Calculated properties

Crystal & Space group & Functional & Remark & Hole mass (harmonic mean over directions) [m_e] \\
\hline
GeTiO4 & P63mc & DFT-r2SCAN & doubtful & 2.593 \\